Calculated properties

## Mo2Ni4Al3Ga3 [I4/mmm]
DFT-r2SCAN results
electronic DOS in a window of about ±0.4 eV centered on the Fermi energy: 0.460 states/eV per atom

## CaRuCoAs2 [I-4m2]
DFT-HSE06 results
remark: doubtful: it relaxed to a cell whose proportions differ from the given one's by over 8%
calculated band gap: 0.0 eV

## CdPbSe2 [C2/m]
PET-OMAD-S (machine-learned potential) results
B_0: 56 GPa

## cubic AlVO4 [F-43m, No. 216], at 3 GPa
DFT-HSE06 results
average volume per atom: 20 Å^3/atom

## orthorhombic ordered Mg0.2Hg0.4Cd0.4S [Imm2, No. 44]
DFT-PBEsol results
electron effective mass: 0.09 m_e

## rhombohedral TiMo4 [R-3m, No. 166], fixed CrMo4 cell
DFT-r2SCAN results
lowest q = 0 optical phonon frequency ν_opt (minus sign if imaginary): 219.6 cm⁻¹

## h-BN, ε_[1-100] = +0.75%, uniaxial
DFT (LDA) results
E_strain: 1.305 meV/atom
applied uniaxial stress (σ > 0 for tension): 6.363 GPa

## triclinic ordered Cs0.75Rb0.25AsH [P1, No. 1]
DFT-PBEsol results
remark: doubtful: it relaxed to a cell whose proportions differ from the given one's by over 8%
harmonic average of the effective mass of holes over crystal directions: 0.460 m_e
shear modulus (VRH average): 6.55 GPa
Hill-averaged Young's modulus: 16.53 GPa
highest zone-center phonon frequency of the computed cell: 1943 cm⁻¹
ΔH_mix relative to CsAsH (C2/m) and RbAsH (C2/m): 2.724 meV/atom
Poisson's ratio (Voigt–Reuss–Hill average): 0.263